DFT results

Ba2Sn in Pnma, (010) surface, 5.5 Å film by hybrid DFT (HSE06) (remark: doubtful: the gap is so narrow that the bands may be crossed or inverted) => theoretical lowest direct bandgap 0.134 eV
Mg2SiSe6S in R3, rhombohedral, two-dimensional (2D) nanosheet, 1 layer thick by DFT (LDA) (remark: doubtful) => E_vac − E_CBM 5.22 eV
Na3Ba2SrP3 in Amm2, orthorhombic by DFT (PBEsol) => theoretical density 3.643 g/cm^3, ⟨d_NN⟩ 3.038 Å, lattice constant a 4.567 Å, b-axis lattice constant 13.39 Å, length of lattice vector c 7.814 Å, average nearest-neighbor distance around Sr (CN = 11) 3.402 Å
SrSnO2 in P2_1/m, monoclinic by DFT (PBE) => theoretical lowest direct bandgap 1.972 eV
Mo2SSe3 in P3m1, trigonal, neutral missing Mo atom (next to 3 S and 3 Se), 24-site supercell by DFT (PBEsol) => total magnetization of the cell 0.000 Bohr magnetons, largest local spin magnetic moment μ_spin 0.000 Bohr magnetons
ZnAl2P2I2 in Fmm2, orthorhombic, two-dimensional (2D) nanosheet, 1 layer thick by DFT (LDA) (remark: doubtful) => ionization potential 5.14 eV
SiGeO4 in I-4m2, tetragonal by HSE06+D3(BJ) => theoretical electronic band gap 6.05 eV
VPtNi in Imm2, (010) surface, 3.7 Å film by RPBE => density of states within about 0.2 eV of the Fermi energy 2.093 states/eV per atom